Computed values

* Ga<sub>3</sub>AlN<sub>2</sub>Sb<sub>2</sub> (Cm): r2SCAN meta-GGA softest optical mode frequency at q = 0 (negative if unstable) 55.11 cm-1
* In<sub>2</sub>Ga<sub>2</sub>P<sub>3</sub>As (Cmm2): r2SCAN meta-GGA density 4.738 g cm⁻³, mean nearest-neighbour distance 2.441 angstrom, unit-cell parameter a 8.064 angstrom, b lattice parameter 8.090 angstrom, length of lattice vector c 5.769 angstrom, average distance from the As site to its 4 nearest neighbors 2.524 angstrom
* ScMnPt<sub>2</sub> (I4/mmm): DFT (PBEsol) DOS near E<sub>F</sub> (about ±0.2 eV) 0.496 states/eV per atom, average Fermi velocity 4.344 10⁵ m/s, spin polarization near the Fermi level -46.21 %, Hill-averaged shear modulus G<sub>H</sub> 74.93 GPa, Hill Young's modulus E<sub>H</sub> 196.2 GPa, stiffness matrix element C11 232.3 GPa
* BAl<sub>4</sub>As<sub>4</sub>Sb (Imm2): DFT (PBEsol) V/N 22 Å^3/atom
* LaPtIn<sub>3</sub> (I4mm), -2% biaxial strain in the (001) plane: r2SCAN meta-GGA unit-cell parameter a 4.435 angstrom, length of lattice vector c 12.46 angstrom, density 9.193 g cm⁻³, mean nearest-neighbour distance 2.823 angstrom, shortest In–neighbor distance in the first coordination shell 2.623 angstrom, d<sub>max</sub> from In to its first coordination shell 3.136 angstrom
* ScZrRh<sub>2</sub> (Fm-3m): HSE06 hybrid DFT (remark: without LO-TO splitting) top zone-centre optical mode 248 cm-1
* CsB<sub>3</sub>S<sub>5</sub> (P1): MACE-MPA-0 (machine-learned potential) V/N 24 Å^3/atom
* AlB<sub>3</sub>P<sub>4</sub> (R3m): SevenNet-0 (machine-learned potential) V/N 14 Å^3/atom
* TeOF2 (Pca21): PET-OMAD-S+D3(BJ) (machine-learned potential) (remark: without LO-TO splitting) top zone-centre optical mode 677 cm-1
* NiSn (P6<sub>3</sub>/mmc), -0.75% uniaxial strain along [0001]: HSE06 hybrid DFT softest optical mode frequency at q = 0 (negative if unstable) 136.3 cm-1
* RbLi₂Bi (R3m, rhombohedral): DFT-LDA DOS near E<sub>F</sub> (about ±0.2 eV) 0.058 states/eV per atom
* HfZr2Cu (P4/mmm), +0.8% biaxial strain in the (001) plane: DFT-LDA (remark: without LO-TO splitting) top zone-centre optical mode 184 cm-1
* LaAu<sub>4</sub>In<sub>2</sub> (I4/mmm): DFT (PBEsol) (remark: without LO-TO splitting) top zone-centre optical mode 214 cm-1
* Hf<sub>2</sub>Sn (Cmmm): HSEsol V/N 21 Å^3/atom
* LiNbO3-type ZnGeO<sub>3</sub>: rev-vdW-DF2 E<sub>f</sub> -1.7 eV per atom
* CsRb<sub>2</sub>Au<sub>3</sub>Bi<sub>2</sub> (R-3m): DFT (PBEsol) harmonic mean of the directional hole effective masses 0.356 m_0, Hill-averaged shear modulus G<sub>H</sub> 9.02 GPa, Hill Young's modulus E<sub>H</sub> 23.30 GPa, stiffness matrix element C11 28.05 GPa, stiffness matrix element C12 11.66 GPa